First-principles data

Calculations on a neutral F-site vacancy (V_F) (site 1 of 2) in Cs5F4Cl (No. 12) (relative to the pure elements, supercell of 30 atoms) with TM (remark: doubtful: it includes the strain energy of another functional's geometry) yield an E_f of 5.97 eV.
Calculations on a neutral Sn-site vacancy (v_Sn) (next to 4 S and 2 Se) in VSn3S6Se2 (No. 8) (relative to the pure elements, supercell of 24 atoms) with DFT (LDA) (remark: doubtful: it includes the strain energy of another functional's geometry) yield an E_f of 2.89 eV.
With r2SCAN+D3(BJ)+SOC, we obtain for a neutral Ge vacancy (5-fold site) in Sr2Pt4AlGe3 (P-4m2) (30-atom cell, from the pure elements) (remark: doubtful: it includes the strain energy of another functional's geometry) an E_f of 2.11 eV.
Calculations on a neutral interstitial O atom (O_i) in Y4ScP5 (No. 87) (relative to the pure elements, supercell of 30 atoms) with DFT-PBEsol yield an E_f of -1.96 eV.
Calculations on a neutral Al-site vacancy (V_Al) in Sc3AlN2 (No. 194) (relative to the pure elements, supercell of 48 atoms) with OFR2 (remark: doubtful: it includes the strain energy of another functional's geometry) yield an E_f of 2.15 eV.
Calculations on a neutral Au-on-Pd antisite (Au_Pd) in Pd2Au (No. 139) (Pd-rich limit, 27-atom supercell) with r2SCAN+SOC yield an E_f of 0.09 eV.
Calculations on a neutral Ti-site vacancy (V_Ti) in TiIrGe (No. 62) (relative to the pure elements, supercell of 24 atoms) with DFT-r2SCAN yield an E_f of 2.54 eV.
With PET-MAD-S 1.6 (machine-learned potential), we obtain for a neutral interstitial H atom (H_i) in PtAgF6 (No. 148) (relative to the pure elements, supercell of 32 atoms) an E_f of -1.68 eV.
With PET-MAD-S 1.6 (machine-learned potential), we obtain for a neutral Ti-site vacancy (v_Ti) (13-fold site) in Ti6VSb2 (No. 189) (relative to the pure elements, supercell of 27 atoms) an E_f of 2.54 eV.
With rev-vdW-DF2, we obtain for a neutral S-on-Se antisite (S_Se) (site 2 of 6) in Sn3GeS2Se6 (No. 156) (relative to the pure elements, supercell of 36 atoms) an E_f of -0.31 eV.
With DFT-r2SCAN, we obtain for a neutral N vacancy (site 1 of 2) in Sc5N4 (R-3m) (36-atom cell, N-rich) an E_f of 4.91 eV.
With MACE-MPA-0 (machine-learned potential), we obtain for a neutral Ga-on-Cr antisite (Ga_Cr) in CrRh6Ga (No. 123) (relative to the pure elements, supercell of 32 atoms) an E_f of -0.51 eV.